crystal	symmetry	case	functional	remark	result
β-divanadium pentoxide	-	Fe_V defect, site 2e at 0.2 0.25 0.4	r2SCAN+rVV10 with HSE06 band edges	further charges may be stable	E_ZPL (hole capture, initial charge -1) 1.80 eV; relaxation energy E_rel (hole capture, initial charge -1) 0.86 eV; mean energy of the phonons coupled to hole capture by a centre of charge -1 64 meV; Huang–Rhys factor (lower bound) for hole capture in the -1 charge state 13.5; classical hole capture barrier from the configuration coordinate diagram (initial charge -1) 0.25 eV; PL band maximum ħω_max for radiative capture of a VBM hole in charge state -1 0.94 eV
monoclinic Sr3CoNb2O9	C2/m, monoclinic	(201) slab, Sr3O3-terminated, with CoNb2O6 beneath, from the bulk band edges	r2SCAN+U	-	electron affinity χ 1.33 eV
tetragonal gadolinium molybdate	P-421m, tetragonal	-	r2SCAN meta-GGA	-	magnetization M 0.00 μ_B/atom
wurtzite beryllium monoxide	-	V_O defect	HSE06 hybrid DFT	some electrons of v_O(-4) may be the host's own; v_O(-4) has rearranged away from the named sites; v_O(-4) may not be converged; the host may rearrange around v_O(-4)	total spin moment for q = -4 0 Bohr magnetons
monoclinic Ca5VO6	C2/m, monoclinic	(10-1) slab, Ca5VO6-terminated, with Ca5VO6 beneath, from the bulk band edges	HSE06 hybrid DFT	-	ionisation energy 2.64 eV
tau1-Fe3Al3Si2	-	(010) slab, Fe2Si-terminated, with Si beneath	r2SCAN meta-GGA	-	WF 4.76 eV
m-zirconium(IV) oxide	-	Al_Zr-Sr_Zr complex	PBE0	the host may rearrange around Al_Zr–Sr_Zr(0); the host may rearrange around Sr_Zr(0)	binding energy for Al_Zr^{0} + Sr_Zr^{0} -> (Al_Zr-Sr_Zr)^{0} (positive = bound) 1.36 eV
MnFe4B2P	I4/mcm	(101) surface, ending in P over Fe	r2SCAN meta-GGA	-	WF 4.72 eV
CdInPS	R3m	(01-18) surface, ending in CdInPS over CdInPS, from the bulk band edges	r2SCAN+rVV10	-	ionisation energy 5.61 eV
HfZrO4	-	In migration by the interstitial mechanism, ordered ferroelectric, charge +1	RPA+ on r2SCAN's orbitals	this method missed its lab check	migration energy barrier in the [1 0 0] direction 1.43 eV
rhombohedral MgZnSe2	R3m, rhombohedral	V_Zn defect, in the growth that favours it most	r2SCAN+rVV10 with HSE06 band edges	-	midgap formation energy 1.56 eV
MnSn(BO3)2	R-3	(0001) surface, ending in half a plane of Mn over BO3	r2SCAN+U	-	E_CBM − ESS (lowest unoccupied surface state) 0.59 eV; directionally averaged tensile surface stress -2.6 N/m
periclase (magnesium monoxide)	-	Na_Mg-Ti_Mg complex	HSE06 hybrid DFT	-	total spin moment for q = +1 0 Bohr magnetons; total spin moment for q = 0 1 Bohr magnetons; total spin moment for q = -1 2 Bohr magnetons
CsCl-type VFe	-	(111) slab, terminated by half a layer of V, with Fe beneath	r2SCAN meta-GGA	-	directionally averaged tensile surface stress 0.7 N/m
rhombohedral RbYO2	R-3m, rhombohedral	C_O defect	r2SCAN with HSE06 band edges	further charges may be stable	ZPL (e⁻ capture at q = +1) 3.06 eV; structural relaxation energy after a defect of charge +1 captures an electron 0.82 eV; avg. phonon energy (e⁻ capture at q = +1) 47 meV; lower-bound estimate of the Huang–Rhys parameter S for electron trapping in charge state +1 17.6; classical electron capture barrier for charge state +1 1.53 eV; Eem (radiative e⁻ capture, initial charge +1) 2.24 eV
trigonal BaNbSbO6	P-31c, trigonal	V_Sb defect	DD-RSH-CAM	-	(0/−1) acceptor level above the valence band 3.36 eV; (0/−1) acceptor level below the conduction band 2.58 eV; (−1/−2) double acceptor level above the valence band 4.00 eV; (−1/−2) double acceptor level below the conduction band 1.94 eV; (−2/−5) transition level above the valence band 4.60 eV; (−2/−5) transition level below the conduction band 1.34 eV
Ca3Cu2Zn2As4	P-3m1	(10-11) surface, ending in Ca (out of CaAs) over Cu, As (out of CaAs) and As, from the bulk band edges	r2SCAN meta-GGA	-	electron affinity χ 2.15 eV
monoclinic LaY15O24	C2, monoclinic	(001) slab, YO2-terminated, with O, 2 Y, YO3 and YO2 beneath, from the bulk band edges	HSE06 hybrid DFT	-	electron affinity χ 0.42 eV
monoclinic bismuth pyrotitanate	C2/m, monoclinic	O_i defect, in the growth that favours it most	r2SCAN with HSE06 band edges	further charges may be stable	E_form at the VBM (q = 0) 1.84 eV; E_form at the VBM (q = -1) 2.64 eV; E_form at the VBM (q = -2) 3.45 eV
orthorhombic strontium dioxide	Pnma, orthorhombic	neutral V_O defect, site 4c at 0.38 0.25 0.91, O-rich	r2SCAN meta-GGA	-	formation energy 0.77 eV
orthorhombic MnCoSi	-	(101) slab, MnSi-terminated, with Mn beneath	r2SCAN meta-GGA	-	atom-projected moment m of the Mn atoms closest to the surface 3.63 Bohr magnetons; atom-projected moment m of the Co atoms closest to the surface 1.22 Bohr magnetons
rutile GeO2	P42/mnm	As on Ge's site next to As on Ge's site	r2SCAN meta-GGA	-	metastable (+2/+1) double donor level above the valence band 2.33 eV; metastable (+1/0) donor level above the valence band 2.05 eV
tetragonal zinc manganese oxide	I41/amd, tetragonal	(001) slab, terminated by half a layer of Zn, with Mn2O4 beneath, from the bulk band edges	r2SCAN+U	-	electron affinity χ 4.09 eV
orthorhombic cobalt(II) orthovanadate	Cmc21, orthorhombic	-	r2SCAN+U	-	distance between the nearest vanadium and oxygen atoms 1.70 Å; distance between the nearest cobalt and oxygen atoms 2.03 Å